DFT results

We ran N12 on a neutral vacant gold site (next to 8 Au, 2 Ga and 2 Zn) in Au6ZnGa (space group C2/m) (32-atom cell, chemical potentials of the pure elements) (remark: doubtful: it includes the strain energy of another functional's geometry) and found that its formation energy is 0.60 eV.
When Ba2SrRu3O9 (space group R-3m) is calculated with SevenNet-0 (machine-learned potential) (remark: doubtful: the cell and its end members may not have kept one structure), the mixing enthalpy with respect to R-3m BaRuO3 and R-3m SrRuO3 is 4.392 meV per atom.
We ran vdW-DF-C09 on a neutral vacant gold site (site 3 of 3) in PtAu3 (space group Pmm2) (supercell of 32 atoms, under platinum-rich conditions) (remark: doubtful: it includes the strain energy of another functional's geometry) and found that its formation energy is 1.47 eV.
When ordered ZnSe0.5Te0.5 (space group R3m) is calculated with HSE06 hybrid DFT, the volume per atom is 26.0 Å³/atom.
We ran vdW-DF-cx on sodium at the barium position in BaSbSe2F (space group P2_1/c) (1 of 8 replaced) (remark: doubtful: it includes the strain energy of another functional's geometry) and found that its ΔE_sub is 4.28 eV.
When a (100)-oriented film of BaAg2GaGe (ca. 9 Å thick, in the ordered crystal's own setting, outermost Ag sites occupied by Au) is calculated with AM05, the vacuum work function is 3.17 eV.
We ran DFT (PBEsol) on aluminum at the cadmium position (site 3 of 3) in ordered Mg0.125Cd0.875Te (space group I-42m) (1 of 14 replaced) and found that its ΔE_sub is 0.98 eV.
When a neutral Hf vacancy in Hf2Pt9Ga (space group P4/mmm) (24-atom cell) is calculated with DFT (PBEsol), the DOS within ~0.4 eV of EF is 0.632 states/eV per atom.